{"compound": "non-crystalline HfO2 with 6.7 F atoms per square nanometre", "system": "reaction Hf(OCH3)3* + F* + CH3OH(g) → Hf(OCH3)4* + HF(g) at a top Hf atom (originally bonded to 5 F and 1 O), 1.19 nm² surface cell", "method": "rev-vdW-DF2//r²SCAN+rVV10", "remark": "not checked against measurements; one patch of a glass that a learned potential made; the surface is metastable, as it has a lower form", "reaction energy of ligand uptake [eV]": 0.28}
{"compound": "Lu-doped layered hexagonal Al0.75Sc0.25N (12.5% of cation sites, layers held flat)", "system": "zero external stress, random alloy modelled by one Al30Sc12Lu6N48 SQS", "method": "r²SCAN+rVV10", "ECN of Al": 4.5, "mean bond distance of Al to its bonded neighbours [Å]": 1.982, "ECN of Lu": 4.9, "mean bond distance of Lu to its bonded neighbours [Å]": 2.187, "ECN of Sc": 4.8, "mean bond distance of Sc to its bonded neighbours [Å]": 2.121}
{"compound": "gas-phase dissociative ionization e⁻ + FeCp(SiH3)(CO)2 → FeCp(SiH3)(CO)⁺ (rearranged) + CO + 2 e⁻", "method": "B2GP-PLYP-D3(BJ)//ωB97X-D3(BJ)", "remark": "not checked against measurements; the double hybrid and the other functionals disagree; a ground state's spin is unsure; spin-contaminated", "thermodynamic threshold (T = 0 K) [eV]": 9.97}
{"compound": "hydroxylated β-Ga2O3(010), with 5.8 terminal OH and 5.8 bridging OH per nm²", "system": "band of the O-H stretch of OH bonded to Ga (4 modes per cell), 1.4 nm² cell", "method": "rev-vdW-DF2", "remark": "not checked against measurements", "IR intensity per cell with the field normal to the surface [km/mol]": 57}
{"compound": "amorphous InGaZnO4 with a low mass density of 5.53 g cm⁻³", "system": "Zn atom (bonded to 4 O; 3.29 Å from the defect) at an O vacancy holding one H (charge +1; as H on metal; the missing O was bonded to 1 In and 2 Ga; nearest metals Ga at 1.8 Å, Ga at 1.8 Å, In at 2.2 Å, Zn at 3.4 Å and In at 3.4 Å)", "method": "HSE06 on r²SCAN geometries", "remark": "such values missed their lab check; a learned potential made the glass", "QCC C_Q for Zn-67 [MHz]": 16.9}
{"compound": "C segregated to the coincidence interface between Cu(111) and Al-terminated wurtzite AlN(0001)", "system": "one solute per 0.72 nm² of interface, lattice-matched at 13:9 surface cells with a 13.9° twist, mismatch strain of -2.2% and -2.2% taken up by AlN", "method": "PBEsol", "remark": "not checked against measurements; an idealized interface, with no sites tried inside the AlN", "lowest segregation energy, referenced to an interstitial site in bulk Cu (negative values favour segregation) [eV]": -0.57}
{"compound": "gaseous SiH2(iPr)", "system": "name: dihydrido(isopropyl)silicon", "method": "PBE0-D3(BJ)//ωB97X-D3(BJ)", "remark": "not checked against measurements", "vertical ionization potential [eV]": 8.05, "AIE [eV]": 6.97, "VEA [eV]": 0.62, "negative-ion vertical detachment energy [eV]": 1.61}
{"compound": "gaseous GeEt2", "system": "name: diethylgermanium", "method": "r²SCAN-D4//ωB97X-D3(BJ)", "remark": "not checked against measurements", "vertical ionization potential [eV]": 7.84, "AIE [eV]": 7.42, "VEA [eV]": 0.68, "AEA [eV]": 0.80, "negative-ion vertical detachment energy [eV]": 0.83}
{"compound": "otherwise H-covered Si(110)", "system": "band of the symmetric Si-H stretch of SiH2 bonded to Cl and Si (one mode per cell) at the reacting site after the step SiH2Cl2(g) → SiH2Cl* + Cl* (at two bonded surface atoms (bare Si and bare Si)), 1.3 nm² cell", "method": "rev-vdW-DF2", "remark": "the product may have lower forms", "average interatomic distance in the bonds that stretch [Å]": 1.492}
{"compound": "gaseous HfCl2Br⁻", "system": "singlet, anion of: bromodichlorohafnium", "method": "PBE0-D3(BJ)//ωB97X-D3(BJ)", "Eel(S = 1) − Eel(S = 0) [eV]": 0.29}
{"compound": "gas-phase reaction WCl5 + cyclo[OSiH2OSiH2OSiH2] → W(OSiH2OSiH2OSiH2Cl)Cl4", "system": "second reactant: a molecular model of a siloxane ring of three Si; surface modeled: silica", "method": "transition-state theory with Eckart tunneling on r²SCAN-D4//ωB97X-D3(BJ)", "remark": "not checked against measurements; strong spin-orbit coupling is left out", "log₁₀ of the rate coefficient in cm³ molecule⁻¹ s⁻¹ at 100 °C in the high-pressure limit": -21.4, "log₁₀ of the rate coefficient in cm³ molecule⁻¹ s⁻¹ at 200 °C in the high-pressure limit": -20.1, "log₁₀ of the rate coefficient in cm³ molecule⁻¹ s⁻¹ at 300 °C in the high-pressure limit": -19.1, "log₁₀ of the rate coefficient in cm³ molecule⁻¹ s⁻¹ at 400 °C in the high-pressure limit": -18.4}
{"compound": "amorphous In-Ga-Zn oxide (In:Ga:Zn = 2:1:3)", "system": "O atom (bonded to 2 In and 2 Zn; 3.38 Å from the defect) at an O vacancy (charge 0; the missing O was bonded to 2 In and 2 Zn; nearest metals Zn at 1.6 Å, In at 1.7 Å, In at 2.4 Å, Zn at 2.4 Å and Zn at 3.7 Å)", "method": "r2SCAN", "remark": "not checked against measurements; a learned potential made the glass; with the core hole its sign may differ", "O 1s binding energy shift without final-state effects, relative to the O average in the defect-free film [eV]": -0.76, "initial-state chemical shift of the O 1s XPS binding energy from the same atom's defect-free value [eV]": -0.28}
{"compound": "aqueous reaction with reactants SiF(NHSiH3)3 and NH2OH and products SiF(ONH2)(NHSiH3)2 and SiH3(NH2)", "system": "in pure water, 1 M undissociated molecules, continuum solvation only", "method": "ωB97M-V/C-PCM//B3LYP-D4", "remark": "checked against only a few measurements", "ΔG_rxn at 25 °C [kJ/mol]": -21.7}
{"compound": "aqueous-phase Si–Si bond scission by water (aided by NH3) in the Si(SiH3)F2-SiH3 cluster model of Si", "system": "3 additional explicit H₂O, etchant at 1 mol L⁻¹, associative reaction path", "method": "ωB97M-V/SMD//B3LYP-D4", "remark": "this method missed its lab check", "Gibbs energy of activation at 25 °C taken as the largest increase from the reactants or any preceding minimum [kJ/mol]": 45.5, "log₁₀(k_TST/s⁻¹) per bond (25 °C, [etchant] = 1 M)": 4.8}
{"compound": "dried a-SiO2 with strained, exposed Si atoms and 1.4 free OH groups per nm²", "system": "surface Si atom (bonded to 3 O, and to F of the adsorbate; 1.2 Å below the adsorbate-free surface's top heavy atom) beside reacted HfF4 (split into F2Hf (on O) and 2 × F (on Si)), surface coverage 0.69 nm⁻²", "method": "PBEsol ΔSCF on r²SCAN+rVV10 geometries", "remark": "its lab check passed, but had no case like this; one small patch, and a learned potential made the glass; the surface is metastable, as it has a lower form; other products may be lower", "silicon 2p3/2 ionisation energy referred to the adsorbate-free surface's vacuum level after calibration against a single measured line [eV]": 108.49, "Si 2p3/2 BE shift from the substrate signal [eV]": -0.08}
{"compound": "the gas-phase ion-pair formation e⁻ + CuCl(NH2) → Cu(NH2)⁺ + Cl⁻ + e⁻", "method": "r²SCAN-D4//ωB97X-D3(BJ)", "remark": "not checked against measurements; the double hybrid and the other functionals disagree", "thermodynamic threshold (T = 0 K) [eV]": 8.35}
{"compound": "BF3* on Mo(111)", "method": "optB88-vdW//rev-vdW-DF2", "remark": "the same calculation in rev-vdW-DF2 missed its lab check on binding energies", "G_ads (harmonic), 10 Pa, 200 °C [eV]": -0.05, "G_ads (harmonic), 10 Pa, 300 °C [eV]": 0.19, "G_ads (harmonic), 10 Pa, 400 °C [eV]": 0.43}
{"compound": "isolated neutral Ga–W atom pair", "system": "lowest-lying state found, measured from the free-atom dissociation limit", "method": "scalar-relativistic CCSD(T)", "remark": "not checked against measurements; lacks spin-orbit coupling, which matters here; less sure, as one determinant describes the pair poorly", "interaction energy at a separation of 1.6 Å [eV]": 11.42}
{"compound": "bare Si(001)-2×1 surface with one C atom occupying the closest equivalent top-layer position that has no bond to the site", "system": "reaction Si2H6(g) → Si2H5* + H* (dissociative adsorption) at the two atoms of one dimer (bare Si and bare Si), 2.36 nm² surface cell", "method": "rev-vdW-DF2//r²SCAN+rVV10", "remark": "not checked against measurements", "reactant adsorption energy (negative if bound) [eV]": -0.58, "energy change on going from the separated reactants to the product [eV]": -2.28}
{"compound": "SiHI* → SiI* + H* on the Si-terminated C54-TiSi2(111) surface", "method": "RPBE//rev-vdW-DF2", "remark": "not checked against measurements", "reaction energy at infinite separation of the adsorbed species [eV]": 0.17}
{"compound": "pseudomorphic Au monolayer on W(110)", "method": "RPBE", "remark": "the added element's arrangement is assumed", "work function φ [eV]": 4.74}
{"compound": "isolated neutral Ti–Mo atom pair", "system": "lowest state identified, atoms colliding head-on, vs. initial relative kinetic energy", "method": "scalar-relativistic Hartree-Fock", "remark": "not checked against measurements", "distance of closest approach at 10 eV [Å]": 1.560, "distance of closest approach at 30 eV [Å]": 1.285, "distance of closest approach at 100 eV [Å]": 1.021, "distance of closest approach at 300 eV [Å]": 0.805, "distance of closest approach at 1000 eV [Å]": 0.581, "distance of closest approach at 3000 eV [Å]": 0.3995}
{"compound": "cubic titanium nitride TiN", "space_group": "Fm-3m, #225", "system": "self-supporting film (orientation (100), thickness 1.06 nm), 5-layer slab at 300 K, current in the [001] direction", "method": "r2SCAN", "remark": "not checked against measurements", "ballistic conductance per unit width G/W [G₀/nm]": 16.1, "ballistic conductance per unit cross-sectional area [×10¹⁵ S/m²]": 1.18, "conductance per unit cross section relative to bulk in the ballistic limit": 1.05, "electrical conductivity normalized to the bulk value for the same constant relaxation time": 0.958}
{"compound": "the reaction AlClF2* → AlF2* + Cl* on Al/Ir-terminated IrAl(110)", "method": "harmonic transition-state theory on rev-vdW-DF2", "remark": "this method missed its lab check on barriers; an earlier saddle may be higher", "log10 of the rate constant of the forward reaction in s⁻¹ at 200 °C": 8.9, "log10 of the rate constant of the forward reaction in s⁻¹ at 300 °C": 9.6, "log10 of the rate constant of the forward reaction in s⁻¹ at 400 °C": 10.1, "log10 of the site-normalized backward rate constant in s⁻¹ at unit coverages, 300 °C": 9.5, "log10 of the reactive uptake coefficient per gas-surface collision at T = 300 °C": 0.0}